An O atom (bonded to 2 Ga and 1 Zn; to 1 In, 2 Ga and 1 Zn without the defect; 3.44 Å from the defect) at interstitial H (charge -1; as a hydroxyl; nearest metals Ga at 2.5 Å, Zn at 2.6 Å, Zn at 2.7 Å, In at 2.7 Å and Zn at 2.8 Å) in InGaZnO4 (amorphous, quench rate = 270 K/ps) was studied in LAK on r2SCAN geometries (remark: such values missed their lab check; a learned potential made the glass; it may ionize in a larger cell; metals trap two of the electrons, and in HSE06 such forms are almost never as stable as charge +1; includes a lasting rearrangement of the glass), where its ¹⁷O quadrupole coupling C_Q (eQV_zz/h) equals 3.23 MHz.